Computed values

rhombohedral iridium telluride Ir3Te2 [R32], lattice fixed to that of Pt3Te2 / r²SCAN / average nearest-neighbor distance 2.651 Å / average distance from the Ir site to its 8 nearest neighbors 2.783 Å
monoclinic Mn6S4SeTe [Cm] / PBEsol+DMFT (remark: not the ground state) / maximum long-time d-shell magnetic moment in the paramagnetic phase 4.818 Bohr magnetons / largest instantaneous d-shell magnetic moment 4.837 Bohr magnetons
RbOsBr6 [R-3m], at 1 GPa / HSE06 / largest local spin magnetic moment μ_spin 2.208 Bohr magnetons
rhombohedral lanthanum yttrium boride LaY2B6 [R-3m] / MS2 / theoretical band gap 0.00 eV